DFT results

According to OFR2, In substituting for Mg (14-fold site) in Mg2Au4AgZn (P4/mmm) (1 in 8) (remark: doubtful: it includes the strain energy of another functional's geometry) has a substitution energy of 0.75 eV. According to TM, In substituting for Zn (site 1 of 3) in Zn4PdBa2Ge3 (#21) (1-in-12 replacement) (remark: doubtful: it includes the strain energy of another functional's geometry) has a substitution energy of 0.04 eV. At the r²SCAN+rVV10 level, Te substituting for Nb in T-NbYO4 (1-in-10 replacement) shows a substitution energy of 7.80 eV. At the rev-vdW-DF2 level, S substituting for Sb in Ti2Sr2Sb2OF2 (#139) (1-in-8 replacement) (remark: doubtful: it includes the strain energy of another functional's geometry) shows a substitution energy of -1.71 eV. According to SevenNet-l3i5 (machine-learned potential), Pt substituting for Pd (12-fold site) in Pd5AgSe (P4/mmm) (1 in 20) has a substitution energy of 0.20 eV. At the PET-MAD-S 1.6 (machine-learned potential) level, B substituting for P in CoNb4P (#124) (1-in-4 replacement) shows a substitution energy of 1.08 eV. At the MACE-MPA-0 (machine-learned potential) level, Fe substituting for Al (site 2 of 2) in D022 Al3Nb (1-in-27 replacement) shows a substitution energy of 1.00 eV. According to MACE-MPA-0 (machine-learned potential), Cd substituting for Cu in CuNiHfMg (#216) (1-in-8 replacement) has a substitution energy of 0.68 eV. According to BEEF-vdW, Co substituting for Rh (site 1 of 3) in Rh3Ir3Sc2B4 (#10) (1-in-6 replacement) (remark: doubtful: it includes the strain energy of another functional's geometry) has a substitution energy of 0.34 eV. According to TM, Sb substituting for Pt in PtBaK2O4 (#119) (1-in-4 replacement) (remark: doubtful: it includes the strain energy of another functional's geometry) has a substitution energy of -3.39 eV. At the vdW-DF3-opt1 level, Hg substituting for Zn in Pd8Zn2P (P4/mmm) (1 in 8) (remark: doubtful: it includes the strain energy of another functional's geometry) shows a substitution energy of 0.67 eV. According to TM, Ge substituting for Pb in Pb2Ti6O (#164) (1-in-6 replacement) (remark: doubtful: it includes the strain energy of another functional's geometry) has a substitution energy of -1.16 eV. At the DFT-PBEsol level, Cd substituting for Al in AlRbC2O6 (#148) (1-in-4 replacement) shows a substitution energy of 6.51 eV. According to hybrid DFT (HSE06), Sn substituting for In (site 3 of 5) in GaIn5P2Sb4 (#1) (1-in-10 replacement) has a substitution energy of 0.94 eV. At the DFT-PBEsol level, Gd substituting for Y in ZnIrY (#157) (1-in-9 replacement) shows a substitution energy of 0.02 eV. At the hybrid DFT (HSE06) level, In substituting for B in SrB2PtO6 (#148) (1-in-8 replacement) shows a substitution energy of 4.43 eV. At the MACE-MPA-0 (machine-learned potential) level, Al substituting for Mo (6-fold site) in Mo3B2 (P4/mbm) (1 in 18) shows a substitution energy of 0.55 eV. According to DFT (r2SCAN), Ru substituting for Co (site 2 of 3) in Mn3Co4Pt (P-4m2) (1 in 16) (remark: doubtful: the cells may be in different spin or electronic states, so their differences needn't come from the stated change) has a substitution energy of 0.64 eV. According to r²SCAN+SOC, Sn substituting for Hf in HfTaN2 (P-3m1) (1 in 9) (remark: doubtful: it includes the strain energy of another functional's geometry) has a substitution energy of 4.07 eV. According to MACE-MPA-0 (machine-learned potential), Ga substituting for Si in PtCaSi (#198) (1-in-16 replacement) has a substitution energy of 0.50 eV. At the DFT (r2SCAN) level, Zn substituting for Al (site 2 of 4) in Al8WHf3 (#160) (1-in-32 replacement) shows a substitution energy of -0.24 eV. At the PET-OMat-S (machine-learned potential) level, Cd substituting for Na in NaCsSe (#129) (1-in-8 replacement) shows a substitution energy of 1.58 eV. According to PET-OMat-S (machine-learned potential), B substituting for N (4-fold site) in Hf4N5 (#87) (1-in-20 replacement) has a substitution energy of 4.08 eV. At the hybrid DFT (HSE06) level, Sb substituting for Se in ordered SnSe0.25Te0.75 (#13) (1-in-4 replacement) (remark: doubtful: it includes the strain energy of another functional's geometry) shows a substitution energy of 0.72 eV.